Crystal, Space group, Theory, Remark, Total magnetic moment per atom [Bohr magnetons per atom]
orthorhombic ScNi12B6, #36, PBEsol, -, 0.00
hübnerite (manganese(II) tungstate), -, HSE06, -, 0.00
monoclinic FeTi15S32, #8, r2SCANh, the magnetic order is undecided, 0.08
rhombohedral CdGa4As4Se, #160, r2SCAN+rVV10, -, 0.00
triclinic Bi16CrSn15O56, #2, r2SCAN, the magnetic order is undecided, 0.02
tetragonal CaAl2Si2, #139, r2SCAN, -, 0.00
rhombohedral scandium monobromide, #166, r2SCAN+rVV10, the magnetic order is undecided, 0.42
hexagonal DyIrIn, #189, r2SCAN, 4f moments left out, 0.00
Sc7TaW12O48, P1, HSEsol, the magnetic order is undecided, 0.03
rhombohedral ordered PrTe0.75Se0.25, #166, r2SCAN, 4f moments left out, 0.00
orthorhombic InWO4, #65, r2SCAN+U, the magnetic order is undecided, 0.17
hexagonal LiPdSb, #194, PBEsol, -, 0.00